Computed values

According to WC, NiAs-type BeTe (P63/mmc) has a density of electronic states g(E) within roughly 0.2 eV on either side of the Fermi level of 0.161 states/eV per atom and a mean carrier speed at the Fermi energy of 5.744 10⁵ m/s. At the HSE06 level, Hf3Au (Pm-3n) shows a density of electronic states g(E) within roughly 0.2 eV on either side of the Fermi level of 0.692 states/eV per atom. At the PBEsol level, SrLaAu2Sb2 (P-3m1) shows a density of electronic states g(E) within roughly 0.2 eV on either side of the Fermi level of 0.371 states/eV per atom, a Voigt–Reuss–Hill shear modulus of 30.73 GPa, a VRH Young's modulus of 79.35 GPa, a stiffness matrix element C11 of 136.4 GPa, a stiffness matrix element C12 of 62.34 GPa and a stiffness matrix element C13 of 38.48 GPa. At the HISS level, NbAuLi (Cmme) (pressurized to 12 GPa) shows a density of electronic states g(E) within roughly 0.2 eV on either side of the Fermi level of 0.348 states/eV per atom. At the PBEsol level, AlB2-type CaSi2 (pressurized to 10 GPa) shows a density of electronic states g(E) within roughly 0.2 eV on either side of the Fermi level of 0.461 states/eV per atom and a mean carrier speed at the Fermi energy of 5.994 10⁵ m/s. According to PBEsol, BaSrAgBi (F-43m) (on the lattice of BaCaAgBi) has a density of electronic states g(E) within roughly 0.2 eV on either side of the Fermi level of 0.068 states/eV per atom. At the r2SCAN level, ordered HgSe0.5Te0.5 (R3m) shows a density of electronic states g(E) within roughly 0.2 eV on either side of the Fermi level of 0.410 states/eV per atom and a mean carrier speed at the Fermi energy of 4.886 10⁵ m/s. According to r2SCAN+SOC, YPt2Ag3 (Imm2) has a density of electronic states g(E) within roughly 0.2 eV on either side of the Fermi level of 0.275 states/eV per atom.